Simulation summary

Crystal, Symmetry, Theory, Result
WCo2Ru, P4/mmm, DFT-r2SCAN, abs(m_spin) on Co (SOC) 1.11 Bohr magnetons
Sc3Cu4Sn2Si2, Immm, DFT-r2SCAN, unscreened Drude plasma energy 3.08 eV; unscreened plasma energy (minimum over polarisation directions) 2.36 eV; ħω of the lowest plasmon 15.59 eV; α_s (opaque sample) 49 %; VLT (10 nm film) 21 %; hyperbolic window width 0.00 eV
Rb2U2SnSe6, C2/m, r2SCAN+rVV10, occupied Sn 5s band center relative to the Fermi level -5.68 eV; number of 5p electrons per tin atom in filled states 1.6; number of 4p electrons per selenium atom in filled states 4.6; occupied Se 4p band center relative to the Fermi level -2.79 eV
Y2O2(CO3), Ama2, DFT-HSE06, calculated minimum direct band gap 6.17 eV; calculated E_g (with SOC) 6.17 eV
TlGaSb2O8, Cmmm, DFT-r2SCAN, energy above the ground-state hull 50 meV/atom; atomisation energy per atom 4.20 eV atom⁻¹; ρ_calc 7.47 g/cm^3; formation energy with SOC -1.457 eV atom⁻¹
K2Zn3AcF12, R-3m, DFT-r2SCAN, magnetisation μ_0M 0.043 T; electron spin polarisation at ε_F -100 %
NiGeF6, P-31c, r2SCAN+U, m_e* 13.00 m0
Mg14ZnAl, Amm2, DFT-r2SCAN, elastic constant C44 22.9 GPa; elastic constant C55 19.8 GPa; elastic constant C66 21.6 GPa
ScCoNi2Ga4, R-3m, DFT-r2SCAN, asymptotic Curie temperature 108 K
Ta2Pt3Se8, Pbam, DFT-r2SCAN, shear modulus μ 19.0 GPa; Young's modulus E 47.1 GPa; Poisson coefficient 0.24; ρ_calc 8.63 g/cm^3; bulk modulus (K) 26.7 GPa; Ranganathan–Ostoja-Starzewski anisotropy index 2.9
Zr3Ti2Si3, P63/mcm, DFT-r2SCAN, number of 4d electrons per zirconium atom in filled states 3.1; occupied Zr 4d band center relative to the Fermi level -2.02 eV; number of 3d electrons per titanium atom in filled states 2.9; occupied Ti 3d band center relative to the Fermi level -1.61 eV; number of 3p electrons per silicon atom in filled states 3.1; occupied Si 3p band center relative to the Fermi level -2.93 eV
YbTi2Al20, Fd-3m, DFT-r2SCAN, electric field gradient (EFG) V_zz at ytterbium nuclei 0.00 ×10²¹ V/m²; electric field gradient (EFG) V_zz at titanium nuclei -3.19 ×10²¹ V/m²; quadrupole asymmetry parameter for titanium 0.00; Ti quadrupolar coupling constant C_Q (absolute value) 19.0 MHz; highest-frequency Ti NQR line 4.08 MHz